With WC, we obtain for Rb3TaTe2Po2 (Fmm2) a harmonic average of the effective mass of holes over crystal directions of 0.696 m_0.
Calculations on ordered Mg0.5Cd0.5O (I-42d, tetragonal) with MVS yield a harmonic average of the effective mass of holes over crystal directions of 1.086 m_0.
With rMGGAC, we obtain for HInS2 (R3m) (remark: doubtful: the run may have ended in a false, metastable or unconverged electronic or spin state) a harmonic average of the effective mass of holes over crystal directions of 1.035 m_0.
With HSE06+D3(BJ), we obtain for Pt2BrCl5I2 (Cm) (remark: doubtful) a harmonic average of the effective mass of holes over crystal directions of 1.128 m_0 and an enthalpy of mixing ΔH_mix from the C2/m end members PtCl3I and PtBr3I of -7.583 meV/atom.
Calculations on TiSi2C3 (P3m1) with r²SCAN (remark: doubtful) yield a harmonic average of the effective mass of holes over crystal directions of 0.711 m_0.
Calculations on AgYSe2 (P-421m, tetragonal) with r2SCAN+D3(BJ) yield a harmonic average of the effective mass of holes over crystal directions of 0.540 m_0.
With rVV10, we obtain for Au2Al2Se3S (Pm) a harmonic average of the effective mass of holes over crystal directions of 0.340 m_0, a G_VRH of 14.26 GPa, a Young's modulus E in the Hill approximation of 36.13 GPa, a highest Γ-point phonon frequency of the simulation cell of 438.2 cm⁻¹, an enthalpy of mixing ΔH_mix from the Pccm end members AuAlS2 and AuAlSe2 of 1.133 meV/atom and a Poisson's ratio (Hill) of 0.267.
With r²SCAN, we obtain for Cu2SrTe2 (I4/mmm, tetragonal) a harmonic average of the effective mass of holes over crystal directions of 0.515 m_0.
Calculations on BaGa2O4 (P6322) with r²SCAN (remark: doubtful) yield a harmonic average of the effective mass of holes over crystal directions of 0.991 m_0.
With SCAN+rVV10, we obtain for HgCd2S2Se (Imm2, orthorhombic) a harmonic average of the effective mass of holes over crystal directions of 0.178 m_0.
Calculations on ordered Sn0.5Ge0.5Se0.75Te0.25 (Pm, monoclinic) with r2SCAN+rVV10 yield a harmonic average of the effective mass of holes over crystal directions of 0.357 m_0.
With r²SCAN, we obtain for Hf2GeSiO8 (C2/m) (remark: doubtful: two programs disagree under PBEsol) a harmonic average of the effective mass of holes over crystal directions of 1.774 m_0.
With TASK, we obtain for PbSr3O4 (Pm-3m, cubic) a harmonic average of the effective mass of holes over crystal directions of 0.216 m_0.
With GGA-PBEsol, we obtain for KRbCdSnCl6 (R3) a harmonic average of the effective mass of holes over crystal directions of 0.781 m_0 and a highest Γ-point phonon frequency of the simulation cell of 256.2 cm⁻¹.
With r²SCAN, we obtain for ordered AgBr0.2I0.8 (I4/mmm, tetragonal) a harmonic average of the effective mass of holes over crystal directions of 0.535 m_0.
Calculations on ordered AlP0.2As0.2Sb0.6 (R3m, rhombohedral) with v2-sregTM yield a harmonic average of the effective mass of holes over crystal directions of 0.253 m_0.